According to SCAN, Sc3As2 in R-3m (remark: doubtful: it includes the strain energy of another functional's geometry) has an energy of formation of -1.12 eV/atom.

According to SevenNet-l3i5 (machine-learned potential), Zr2TeSe in Imma has an energy of formation of -1.04 eV/atom.

According to DFT-HSE06, Ti2Pd3 in C2/m (remark: doubtful: it relaxed to a cell whose proportions differ from the given one's by over 8%) has an energy of formation of -0.68 eV/atom.

At the DFT (LDA) level, LaAgGa2Al in Imm2 shows an energy of formation of -0.54 eV/atom.

At the DFT (LDA) level, NiPd3Zn4As4 in P-43m shows an energy of formation of -0.29 eV/atom.

At the WC level, Ca6SSe5 in C2/m (remark: doubtful: it includes the strain energy of another functional's geometry) shows an energy of formation of -2.08 eV/atom.

According to DFT-PBEsol, Ca2Au3Ga in Cm has an energy of formation of -0.71 eV/atom.

At the PET-OMAD-S (machine-learned potential) level, Sc5YN6 in P-3m1 shows an energy of formation of -2.04 eV/atom.

According to WC, ZrNb2Al in P4/mmm has an energy of formation of -0.11 eV/atom.

According to DFT (LDA), Sn5S2Se3 in R-3m has an energy of formation of -0.42 eV/atom.

According to PET-OMat-S (machine-learned potential), AuPdSb in P213 has an energy of formation of -0.20 eV/atom.

At the DFT-HSE06 level, ZrTaSn2S4Se4 in C2/m (remark: doubtful: it includes the strain energy of another functional's geometry) shows an energy of formation of -0.81 eV/atom.